DFT results

We ran DFT-r2SCAN on a neutral Zn-on-Au antisite (site 1 of 3) in Sr2Au4Zn3Ga in P-4m2 (30-atom cell, from the pure elements) and found that its defect formation enthalpy ΔH_f is 0.72 eV.
We ran DFT-r2SCAN on a (1 0 0)-oriented tetragonal YTi2Co2 surface in I4/mmm, tetragonal (12.3 Å film) and found that its mean nearest-neighbour (NN) spacing is 2.413 Å, its film thickness (nucleus to nucleus) is 10.21 Å and its smallest interatomic separation is 2.203 Å.